Relaxed structures from a DFT study of CHOH adsorbed on Ir(111) precovered with 5.8 CH3C per nm²

They can include metastable forms and reference structures, such as a clean host or a free molecule. Learned potentials proposed many of the starting structures, and made any amorphous part.

A slab (C13H20Ir96O), relaxed in rev-vdW-DF2 with the first 64 atoms held:
130
Lattice="10.9144 0 0 -5.4572 9.4522 0 0 0 27.5" pbc="T T F"
Ir 1.364 0.788 6
Ir 4.093 0.788 6
Ir 6.822 0.788 6
Ir 9.55 0.788 6
Ir 0 3.151 6
Ir 2.729 3.151 6
Ir 5.457 3.151 6
Ir 8.186 3.151 6
Ir -1.364 5.514 6
Ir 1.364 5.514 6
Ir 4.093 5.514 6
Ir 6.822 5.514 6
Ir -2.729 7.877 6
Ir 0 7.877 6
Ir 2.729 7.877 6
Ir 5.457 7.877 6
Ir 0 0 8.228
Ir 2.729 0 8.228
Ir 5.457 0 8.228
Ir 8.186 0 8.228
Ir -1.364 2.363 8.228
Ir 1.364 2.363 8.228
Ir 4.093 2.363 8.228
Ir 6.822 2.363 8.228
Ir -2.729 4.726 8.228
Ir 0 4.726 8.228
Ir 2.729 4.726 8.228
Ir 5.457 4.726 8.228
Ir -4.093 7.089 8.228
Ir -1.364 7.089 8.228
Ir 1.364 7.089 8.228
Ir 4.093 7.089 8.228
Ir 0 1.575 10.456
Ir 2.729 1.575 10.456
Ir 5.457 1.575 10.456
Ir 8.186 1.575 10.456
Ir -1.364 3.938 10.456
Ir 1.364 3.938 10.456
Ir 4.093 3.938 10.456
Ir 6.822 3.938 10.456
Ir -2.729 6.301 10.456
Ir 0 6.301 10.456
Ir 2.729 6.301 10.456
Ir 5.457 6.301 10.456
Ir -4.093 8.665 10.456
Ir -1.364 8.665 10.456
Ir 1.364 8.665 10.456
Ir 4.093 8.665 10.456
Ir 1.364 0.788 12.684
Ir 4.093 0.788 12.684
Ir 6.822 0.788 12.684
Ir 9.55 0.788 12.684
Ir 0 3.151 12.684
Ir 2.729 3.151 12.684
Ir 5.457 3.151 12.684
Ir 8.186 3.151 12.684
Ir -1.364 5.514 12.684
Ir 1.364 5.514 12.684
Ir 4.093 5.514 12.684
Ir 6.822 5.514 12.684
Ir -2.729 7.877 12.684
Ir 0 7.877 12.684
Ir 2.729 7.877 12.684
Ir 5.457 7.877 12.684
Ir 2.722 0.004 14.904
Ir 1.359 2.366 14.929
Ir 4.086 2.366 14.904
Ir 6.826 2.364 14.875
Ir 9.548 2.355 14.915
Ir -2.715 4.718 14.894
Ir 0.006 4.732 14.915
Ir 2.736 4.724 14.881
Ir 5.45 4.721 14.876
Ir -4.092 7.098 14.876
Ir -1.363 7.084 14.876
Ir 1.374 7.081 14.895
Ir 4.097 7.087 14.933
Ir -5.452 9.446 14.881
Ir 0.005 9.449 14.907
Ir 2.741 9.448 14.895
Ir 1.389 8.65 17.036
Ir 4.075 3.984 17.134
Ir 5.547 6.25 17.052
Ir -4.142 8.657 17.134
Ir 2.8 1.534 17.155
Ir 8.139 1.57 17.156
Ir -1.319 3.912 17.165
Ir 6.824 3.966 17.15
Ir -2.752 6.285 17.15
Ir -0.018 6.345 17.156
Ir 0.001 1.578 17.252
Ir 5.446 1.582 17.266
Ir 1.362 3.936 17.252
Ir 2.721 6.342 17.311
Ir -1.376 8.671 17.267
Ir 4.053 8.652 17.312
C 6.874 2.427 18.464
C -0.035 3.171 18.535
C 2.786 4.679 18.509
C -1.394 7.011 18.464
C -5.388 9.426 18.509
C 4.07 0.801 18.553
C 3.408 7.485 18.92
H 1.794 8.414 19.376
H 4.228 7.01 19.479
C 6.965 2.525 19.949
C -1.434 6.886 19.95
O 2.54 7.983 19.869
C 4.023 0.831 20.039
C -0.108 3.213 20.02
C 2.913 4.62 19.991
C -5.275 9.345 19.992
H 7.821 3.157 20.233
H -1.554 5.829 20.236
H 1.021 0.512 20.346
H 2.797 3.585 20.345
H 3.907 4.978 20.31
H 5.827 8.306 20.311
H 3.123 0.318 20.414
H 7.098 1.528 20.406
H 4.012 1.867 20.411
H -1.016 2.704 20.38
H 6.055 2.987 20.366
H -0.124 4.255 20.378
H -0.507 7.271 20.408
H -2.291 7.443 20.363
H 10.172 0.24 20.482
H 4.903 0.326 20.472
H 0.761 2.713 20.476
H 2.15 5.247 20.482

A slab (C13H20Ir96O), relaxed in rev-vdW-DF2 with the first 64 atoms held:
130
Lattice="10.9144 0 0 -5.4572 9.4522 0 0 0 27.5" pbc="T T F"
Ir 1.364 0.788 6
Ir 4.093 0.788 6
Ir 6.822 0.788 6
Ir 9.55 0.788 6
Ir 0 3.151 6
Ir 2.729 3.151 6
Ir 5.457 3.151 6
Ir 8.186 3.151 6
Ir -1.364 5.514 6
Ir 1.364 5.514 6
Ir 4.093 5.514 6
Ir 6.822 5.514 6
Ir -2.729 7.877 6
Ir 0 7.877 6
Ir 2.729 7.877 6
Ir 5.457 7.877 6
Ir 0 0 8.228
Ir 2.729 0 8.228
Ir 5.457 0 8.228
Ir 8.186 0 8.228
Ir -1.364 2.363 8.228
Ir 1.364 2.363 8.228
Ir 4.093 2.363 8.228
Ir 6.822 2.363 8.228
Ir -2.729 4.726 8.228
Ir 0 4.726 8.228
Ir 2.729 4.726 8.228
Ir 5.457 4.726 8.228
Ir -4.093 7.089 8.228
Ir -1.364 7.089 8.228
Ir 1.364 7.089 8.228
Ir 4.093 7.089 8.228
Ir 0 1.575 10.456
Ir 2.729 1.575 10.456
Ir 5.457 1.575 10.456
Ir 8.186 1.575 10.456
Ir -1.364 3.938 10.456
Ir 1.364 3.938 10.456
Ir 4.093 3.938 10.456
Ir 6.822 3.938 10.456
Ir -2.729 6.301 10.456
Ir 0 6.301 10.456
Ir 2.729 6.301 10.456
Ir 5.457 6.301 10.456
Ir -4.093 8.665 10.456
Ir -1.364 8.665 10.456
Ir 1.364 8.665 10.456
Ir 4.093 8.665 10.456
Ir 1.364 0.788 12.684
Ir 4.093 0.788 12.684
Ir 6.822 0.788 12.684
Ir 9.55 0.788 12.684
Ir 0 3.151 12.684
Ir 2.729 3.151 12.684
Ir 5.457 3.151 12.684
Ir 8.186 3.151 12.684
Ir -1.364 5.514 12.684
Ir 1.364 5.514 12.684
Ir 4.093 5.514 12.684
Ir 6.822 5.514 12.684
Ir -2.729 7.877 12.684
Ir 0 7.877 12.684
Ir 2.729 7.877 12.684
Ir 5.457 7.877 12.684
Ir 5.457 0.003 14.863
Ir -1.351 2.368 14.901
Ir 1.369 2.367 14.88
Ir 4.09 2.373 14.91
Ir 6.828 2.356 14.905
Ir 0.008 4.723 14.872
Ir 2.731 4.708 14.95
Ir 5.45 4.723 14.898
Ir 8.181 4.723 14.912
Ir -1.354 7.085 14.884
Ir 1.37 7.08 14.918
Ir 4.091 7.086 14.905
Ir 6.822 7.08 14.869
Ir -5.441 9.438 14.876
Ir 2.728 9.441 14.887
Ir -2.721 9.45 14.907
Ir 0.003 1.492 17.15
Ir 2.738 1.554 17.123
Ir 5.448 1.556 17.148
Ir -2.707 6.337 17.139
Ir -0.023 6.257 17.12
Ir 5.475 6.28 17.147
Ir -1.334 8.65 17.131
Ir -4.095 8.658 17.14
Ir 8.252 1.617 17.169
Ir 6.837 3.889 17.172
Ir 2.769 6.334 17.206
Ir 4.057 8.706 17.157
Ir 1.357 3.934 17.282
Ir 4.144 3.94 17.265
Ir -1.394 3.954 17.282
Ir 1.381 8.653 17.257
C 1.382 2.218 18.438
C -4.078 7.084 18.41
C 5.4 0.02 18.459
C 8.131 3.113 18.518
C -0.023 4.826 18.52
C 2.791 7.896 18.519
C 4.238 3.965 19.179
H 3.169 5.478 19.366
H 4.797 3.229 19.781
C 5.252 0.042 19.943
C 1.387 1.986 19.916
C -4.052 7.098 19.903
C 8.032 3.048 20.003
O 3.653 4.833 19.981
C -0.061 5.049 19.994
C 2.888 8.002 20.005
H 1.666 0.939 20.118
H 4.33 0.579 20.224
H -0.904 5.716 20.244
H 7.092 2.556 20.304
H 0.871 5.527 20.337
H 6.762 6.074 20.304
H -3.102 7.527 20.265
H 6.035 7.708 20.302
H -0.272 8.467 20.342
H 2.917 9.061 20.312
H 6.109 0.54 20.426
H 0.387 2.15 20.35
H 8.869 2.468 20.429
H 2.1 2.652 20.429
H 8.048 4.058 20.446
H 3.806 7.517 20.376
H 2.025 7.524 20.501
H -0.187 4.114 20.559

A slab (C13H20Ir96O), relaxed in rev-vdW-DF2 with the first 64 atoms held:
130
Lattice="10.9144 0 0 -5.4572 9.4522 0 0 0 27.5" pbc="T T F"
Ir 1.364 0.788 6
Ir 4.093 0.788 6
Ir 6.822 0.788 6
Ir 9.55 0.788 6
Ir 0 3.151 6
Ir 2.729 3.151 6
Ir 5.457 3.151 6
Ir 8.186 3.151 6
Ir -1.364 5.514 6
Ir 1.364 5.514 6
Ir 4.093 5.514 6
Ir 6.822 5.514 6
Ir -2.729 7.877 6
Ir 0 7.877 6
Ir 2.729 7.877 6
Ir 5.457 7.877 6
Ir 0 0 8.228
Ir 2.729 0 8.228
Ir 5.457 0 8.228
Ir 8.186 0 8.228
Ir -1.364 2.363 8.228
Ir 1.364 2.363 8.228
Ir 4.093 2.363 8.228
Ir 6.822 2.363 8.228
Ir -2.729 4.726 8.228
Ir 0 4.726 8.228
Ir 2.729 4.726 8.228
Ir 5.457 4.726 8.228
Ir -4.093 7.089 8.228
Ir -1.364 7.089 8.228
Ir 1.364 7.089 8.228
Ir 4.093 7.089 8.228
Ir 0 1.575 10.456
Ir 2.729 1.575 10.456
Ir 5.457 1.575 10.456
Ir 8.186 1.575 10.456
Ir -1.364 3.938 10.456
Ir 1.364 3.938 10.456
Ir 4.093 3.938 10.456
Ir 6.822 3.938 10.456
Ir -2.729 6.301 10.456
Ir 0 6.301 10.456
Ir 2.729 6.301 10.456
Ir 5.457 6.301 10.456
Ir -4.093 8.665 10.456
Ir -1.364 8.665 10.456
Ir 1.364 8.665 10.456
Ir 4.093 8.665 10.456
Ir 1.364 0.788 12.684
Ir 4.093 0.788 12.684
Ir 6.822 0.788 12.684
Ir 9.55 0.788 12.684
Ir 0 3.151 12.684
Ir 2.729 3.151 12.684
Ir 5.457 3.151 12.684
Ir 8.186 3.151 12.684
Ir -1.364 5.514 12.684
Ir 1.364 5.514 12.684
Ir 4.093 5.514 12.684
Ir 6.822 5.514 12.684
Ir -2.729 7.877 12.684
Ir 0 7.877 12.684
Ir 2.729 7.877 12.684
Ir 5.457 7.877 12.684
Ir 2.721 0.002 14.921
Ir 1.357 2.353 14.871
Ir 4.095 2.364 14.901
Ir 6.829 2.375 14.887
Ir 9.549 2.353 14.896
Ir -2.716 4.727 14.922
Ir 0.02 4.731 14.897
Ir 2.73 4.735 14.917
Ir 5.45 4.731 14.873
Ir -4.089 7.088 14.876
Ir -1.376 7.082 14.87
Ir 1.366 7.082 14.918
Ir 4.104 7.077 14.925
Ir -5.455 9.447 14.891
Ir -0.003 9.445 14.888
Ir 2.753 9.435 14.877
Ir 1.398 8.732 17.033
Ir 0.044 1.602 17.148
Ir 1.381 3.943 17.15
Ir 5.516 6.26 17.116
Ir -2.692 6.363 17.126
Ir -4.126 8.639 17.136
Ir 5.435 1.511 17.167
Ir 2.756 1.621 17.172
Ir 8.124 1.584 17.164
Ir -1.374 3.879 17.162
Ir 4.118 3.944 17.171
Ir 6.855 3.926 17.251
Ir 0.005 6.287 17.288
Ir 4.063 8.642 17.293
Ir -1.363 8.678 17.272
Ir 2.7 6.354 17.368
C 0.077 0.058 18.444
C 4.074 0.861 18.51
C 8.246 3.094 18.502
C 5.438 4.745 18.464
C -1.419 7.066 18.523
C 1.331 5.391 18.555
C 3.382 7.57 18.95
H 1.872 8.701 19.334
H 4.164 7.09 19.551
C 0.186 0.103 19.932
O 2.535 8.174 19.856
C 4.088 0.987 19.994
C 8.34 3.019 19.986
C 5.399 4.784 19.954
C 1.313 5.188 20.03
C -1.555 7.014 20.003
H 0.989 0.795 20.231
H 4.015 2.047 20.285
H 9.299 2.563 20.282
H 0.406 4.635 20.325
H 2.185 4.587 20.337
H 4.445 5.2 20.317
H 6.223 5.404 20.349
H -2.487 7.514 20.319
H 5.871 8.554 20.34
H 10.154 0.441 20.384
H 3.235 0.452 20.444
H 5.017 0.57 20.421
H 7.524 2.405 20.404
H 5.505 3.769 20.371
H 8.283 4.023 20.439
H -1.589 5.97 20.352
H -0.706 7.512 20.502
H 1.344 6.148 20.569

A slab (C13H20Ir96O), relaxed in rev-vdW-DF2 with the first 64 atoms held:
130
Lattice="10.9144 0 0 -5.4572 9.4522 0 0 0 27.5" pbc="T T F"
Ir 1.364 0.788 6
Ir 4.093 0.788 6
Ir 6.822 0.788 6
Ir 9.55 0.788 6
Ir 0 3.151 6
Ir 2.729 3.151 6
Ir 5.457 3.151 6
Ir 8.186 3.151 6
Ir -1.364 5.514 6
Ir 1.364 5.514 6
Ir 4.093 5.514 6
Ir 6.822 5.514 6
Ir -2.729 7.877 6
Ir 0 7.877 6
Ir 2.729 7.877 6
Ir 5.457 7.877 6
Ir 0 0 8.228
Ir 2.729 0 8.228
Ir 5.457 0 8.228
Ir 8.186 0 8.228
Ir -1.364 2.363 8.228
Ir 1.364 2.363 8.228
Ir 4.093 2.363 8.228
Ir 6.822 2.363 8.228
Ir -2.729 4.726 8.228
Ir 0 4.726 8.228
Ir 2.729 4.726 8.228
Ir 5.457 4.726 8.228
Ir -4.093 7.089 8.228
Ir -1.364 7.089 8.228
Ir 1.364 7.089 8.228
Ir 4.093 7.089 8.228
Ir 0 1.575 10.456
Ir 2.729 1.575 10.456
Ir 5.457 1.575 10.456
Ir 8.186 1.575 10.456
Ir -1.364 3.938 10.456
Ir 1.364 3.938 10.456
Ir 4.093 3.938 10.456
Ir 6.822 3.938 10.456
Ir -2.729 6.301 10.456
Ir 0 6.301 10.456
Ir 2.729 6.301 10.456
Ir 5.457 6.301 10.456
Ir -4.093 8.665 10.456
Ir -1.364 8.665 10.456
Ir 1.364 8.665 10.456
Ir 4.093 8.665 10.456
Ir 1.364 0.788 12.684
Ir 4.093 0.788 12.684
Ir 6.822 0.788 12.684
Ir 9.55 0.788 12.684
Ir 0 3.151 12.684
Ir 2.729 3.151 12.684
Ir 5.457 3.151 12.684
Ir 8.186 3.151 12.684
Ir -1.364 5.514 12.684
Ir 1.364 5.514 12.684
Ir 4.093 5.514 12.684
Ir 6.822 5.514 12.684
Ir -2.729 7.877 12.684
Ir 0 7.877 12.684
Ir 2.729 7.877 12.684
Ir 5.457 7.877 12.684
Ir 2.738 0.009 14.884
Ir 8.182 0.008 14.91
Ir -1.36 2.354 14.9
Ir 1.36 2.366 14.87
Ir 4.1 2.366 14.922
Ir 6.833 2.356 14.916
Ir -2.724 4.721 14.903
Ir 0.005 4.719 14.924
Ir 2.737 4.726 14.872
Ir 5.465 4.716 14.873
Ir -1.356 7.08 14.888
Ir 1.373 7.093 14.873
Ir 4.09 7.09 14.92
Ir 6.816 7.085 14.888
Ir -5.453 9.449 14.904
Ir 0.003 9.45 14.902
Ir 0.017 1.596 17.139
Ir 1.429 3.907 17.138
Ir 4.108 3.991 17.137
Ir 2.692 6.271 17.134
Ir -1.417 8.707 17.147
Ir 1.393 8.65 17.142
Ir 5.464 1.523 17.21
Ir 8.218 1.576 17.24
Ir 6.812 3.925 17.153
Ir -1.374 3.964 17.17
Ir -2.643 6.326 17.161
Ir -4.086 8.58 17.153
Ir 4.148 8.672 17.174
Ir 2.753 1.566 17.259
Ir 0.005 6.298 17.267
Ir 5.47 6.309 17.257
C 4.122 0.737 18.523
C 1.321 2.393 18.462
C 5.465 4.662 18.468
C -1.397 5.488 18.509
C 1.439 7.121 18.465
C 5.478 7.927 18.506
C 8.259 1.606 19.163
H 6.411 1.505 19.346
H 9.18 1.668 19.764
C 1.238 2.491 19.948
C 4.084 0.593 20.009
O 7.215 1.547 19.965
C 5.413 4.58 19.955
C -1.509 5.461 19.995
C 1.558 7.155 19.951
C 5.513 8.031 19.992
H 0.303 2.995 20.244
H 3.173 0.052 20.318
H 2.085 3.074 20.348
H 5.437 3.531 20.292
H -2.375 4.851 20.304
H 4.485 5.044 20.332
H 2.421 7.771 20.254
H 5.455 9.087 20.304
H 4.955 0.025 20.374
H 1.256 1.492 20.416
H 6.269 5.103 20.412
H 1.695 6.135 20.352
H -1.641 6.481 20.396
H 4.664 7.494 20.448
H 0.653 7.586 20.411
H 6.447 7.602 20.394
H 4.084 1.578 20.509
H -0.603 5.029 20.453

A slab (C13H20Ir96O), relaxed in rev-vdW-DF2 with the first 64 atoms held:
130
Lattice="10.9144 0 0 -5.4572 9.4522 0 0 0 27.5" pbc="T T F"
Ir 1.364 0.788 6
Ir 4.093 0.788 6
Ir 6.822 0.788 6
Ir 9.55 0.788 6
Ir 0 3.151 6
Ir 2.729 3.151 6
Ir 5.457 3.151 6
Ir 8.186 3.151 6
Ir -1.364 5.514 6
Ir 1.364 5.514 6
Ir 4.093 5.514 6
Ir 6.822 5.514 6
Ir -2.729 7.877 6
Ir 0 7.877 6
Ir 2.729 7.877 6
Ir 5.457 7.877 6
Ir 0 0 8.228
Ir 2.729 0 8.228
Ir 5.457 0 8.228
Ir 8.186 0 8.228
Ir -1.364 2.363 8.228
Ir 1.364 2.363 8.228
Ir 4.093 2.363 8.228
Ir 6.822 2.363 8.228
Ir -2.729 4.726 8.228
Ir 0 4.726 8.228
Ir 2.729 4.726 8.228
Ir 5.457 4.726 8.228
Ir -4.093 7.089 8.228
Ir -1.364 7.089 8.228
Ir 1.364 7.089 8.228
Ir 4.093 7.089 8.228
Ir 0 1.575 10.456
Ir 2.729 1.575 10.456
Ir 5.457 1.575 10.456
Ir 8.186 1.575 10.456
Ir -1.364 3.938 10.456
Ir 1.364 3.938 10.456
Ir 4.093 3.938 10.456
Ir 6.822 3.938 10.456
Ir -2.729 6.301 10.456
Ir 0 6.301 10.456
Ir 2.729 6.301 10.456
Ir 5.457 6.301 10.456
Ir -4.093 8.665 10.456
Ir -1.364 8.665 10.456
Ir 1.364 8.665 10.456
Ir 4.093 8.665 10.456
Ir 1.364 0.788 12.684
Ir 4.093 0.788 12.684
Ir 6.822 0.788 12.684
Ir 9.55 0.788 12.684
Ir 0 3.151 12.684
Ir 2.729 3.151 12.684
Ir 5.457 3.151 12.684
Ir 8.186 3.151 12.684
Ir -1.364 5.514 12.684
Ir 1.364 5.514 12.684
Ir 4.093 5.514 12.684
Ir 6.822 5.514 12.684
Ir -2.729 7.877 12.684
Ir 0 7.877 12.684
Ir 2.729 7.877 12.684
Ir 5.457 7.877 12.684
Ir 2.74 0.008 14.856
Ir 5.464 0.014 14.934
Ir -1.354 2.353 14.904
Ir 1.36 2.366 14.921
Ir 4.097 2.375 14.876
Ir 6.829 2.358 14.868
Ir -2.727 4.731 14.913
Ir 0.001 4.718 14.868
Ir 2.726 4.729 14.885
Ir 5.461 4.716 14.933
Ir -1.351 7.087 14.893
Ir 1.376 7.096 14.92
Ir 4.085 7.088 14.879
Ir 6.814 7.077 14.891
Ir 2.741 9.448 14.901
Ir 5.456 9.443 14.907
Ir -3.991 8.684 17.038
Ir 2.705 1.534 17.146
Ir 8.16 1.584 17.087
Ir -1.32 3.924 17.145
Ir 1.371 3.947 17.13
Ir 4.027 3.92 17.138
Ir 2.806 6.306 17.133
Ir -0.018 1.502 17.183
Ir -2.788 6.302 17.158
Ir -1.362 8.604 17.168
Ir 1.336 8.642 17.179
Ir 5.456 1.593 17.288
Ir 6.862 3.956 17.278
Ir 0.011 6.297 17.261
Ir 5.476 6.284 17.292
Ir 4.103 8.696 17.339
C 6.937 2.321 18.507
C 3.962 2.394 18.457
C 0.024 4.641 18.462
C 4.04 7.043 18.537
C -0.012 7.906 18.505
C 6.889 5.548 18.56
C 10.332 0.511 18.907
H -4.284 9.265 19.297
H 9.519 0.932 19.511
O 0.361 0.071 19.809
C 3.758 2.473 19.935
C 0.082 4.501 19.946
C 7.165 2.206 19.975
C 7.016 5.627 20.04
C 3.891 6.962 20.016
C -0.081 8.003 19.99
H 2.715 2.757 20.146
H 8.142 2.646 20.24
H 0.059 3.434 20.228
H 7.172 1.144 20.278
H 1.011 4.945 20.342
H 3.835 5.909 20.341
H 2.963 7.471 20.325
H -0.072 9.058 20.307
H 3.952 1.5 20.417
H 4.414 3.231 20.394
H -0.771 5.009 20.426
H 7.94 5.128 20.374
H 7.051 6.679 20.368
H -1.009 7.54 20.367
H 6.163 5.141 20.543
H 0.775 7.492 20.463
H 4.732 7.457 20.527
H 6.393 2.724 20.564

A slab (C12H18Ir96), relaxed in rev-vdW-DF2 with the first 64 atoms held:
126
Lattice="10.9144 0 0 -5.4572 9.4522 0 0 0 27.5" pbc="T T F"
Ir 1.364 0.788 6
Ir 4.093 0.788 6
Ir 6.822 0.788 6
Ir 9.55 0.788 6
Ir 0 3.151 6
Ir 2.729 3.151 6
Ir 5.457 3.151 6
Ir 8.186 3.151 6
Ir -1.364 5.514 6
Ir 1.364 5.514 6
Ir 4.093 5.514 6
Ir 6.822 5.514 6
Ir -2.729 7.877 6
Ir 0 7.877 6
Ir 2.729 7.877 6
Ir 5.457 7.877 6
Ir 0 0 8.228
Ir 2.729 0 8.228
Ir 5.457 0 8.228
Ir 8.186 0 8.228
Ir -1.364 2.363 8.228
Ir 1.364 2.363 8.228
Ir 4.093 2.363 8.228
Ir 6.822 2.363 8.228
Ir -2.729 4.726 8.228
Ir 0 4.726 8.228
Ir 2.729 4.726 8.228
Ir 5.457 4.726 8.228
Ir -4.093 7.089 8.228
Ir -1.364 7.089 8.228
Ir 1.364 7.089 8.228
Ir 4.093 7.089 8.228
Ir 0 1.575 10.456
Ir 2.729 1.575 10.456
Ir 5.457 1.575 10.456
Ir 8.186 1.575 10.456
Ir -1.364 3.938 10.456
Ir 1.364 3.938 10.456
Ir 4.093 3.938 10.456
Ir 6.822 3.938 10.456
Ir -2.729 6.301 10.456
Ir 0 6.301 10.456
Ir 2.729 6.301 10.456
Ir 5.457 6.301 10.456
Ir -4.093 8.665 10.456
Ir -1.364 8.665 10.456
Ir 1.364 8.665 10.456
Ir 4.093 8.665 10.456
Ir 1.364 0.788 12.684
Ir 4.093 0.788 12.684
Ir 6.822 0.788 12.684
Ir 9.55 0.788 12.684
Ir 0 3.151 12.684
Ir 2.729 3.151 12.684
Ir 5.457 3.151 12.684
Ir 8.186 3.151 12.684
Ir -1.364 5.514 12.684
Ir 1.364 5.514 12.684
Ir 4.093 5.514 12.684
Ir 6.822 5.514 12.684
Ir -2.729 7.877 12.684
Ir 0 7.877 12.684
Ir 2.729 7.877 12.684
Ir 5.457 7.877 12.684
Ir 0.008 -0.001 14.881
Ir 2.725 0.004 14.917
Ir -1.361 2.358 14.903
Ir 1.364 2.352 14.865
Ir 4.102 2.358 14.904
Ir 6.83 2.375 14.889
Ir -2.717 4.726 14.926
Ir 0.015 4.728 14.902
Ir 2.733 4.727 14.915
Ir 5.453 4.727 14.877
Ir -4.087 7.083 14.887
Ir -1.374 7.081 14.866
Ir 1.363 7.082 14.909
Ir 4.114 7.077 14.894
Ir 0.001 9.44 14.909
Ir 2.741 9.45 14.868
Ir 5.479 6.291 17.127
Ir -2.689 6.359 17.127
Ir -4.119 8.634 17.136
Ir 1.448 8.71 17.077
Ir 5.448 1.5 17.173
Ir 0.047 1.603 17.156
Ir 2.76 1.616 17.177
Ir 8.132 1.583 17.172
Ir -1.379 3.88 17.175
Ir 1.362 3.92 17.169
Ir 4.113 3.943 17.177
Ir 2.691 6.33 17.185
Ir 4.052 8.637 17.153
Ir 6.845 3.936 17.258
Ir 0.012 6.288 17.27
Ir -1.361 8.676 17.271
C 5.45 9.445 18.39
C 4.078 0.859 18.509
C 8.226 3.098 18.507
C 5.425 4.775 18.461
C 1.413 5.458 18.5
C -1.407 7.061 18.517
C 5.386 4.905 19.946
C 5.453 9.406 19.883
C 4.089 0.982 19.993
C 8.308 3.027 19.992
C 1.491 5.369 19.986
C -1.533 7.005 19.999
H 5.556 8.366 20.237
H 9.967 0.36 20.284
H 0.832 0.551 20.282
H 4.043 2.045 20.284
H 9.261 2.566 20.3
H 2.373 4.782 20.286
H 6.282 5.438 20.306
H 4.5 5.482 20.256
H -1.547 5.959 20.344
H -2.47 7.489 20.322
H 3.219 0.471 20.438
H 5.007 0.542 20.419
H 7.48 2.424 20.401
H 5.354 3.916 20.434
H 8.255 4.034 20.439
H 0.597 4.863 20.389
H 1.565 6.372 20.439
H -0.688 7.516 20.49
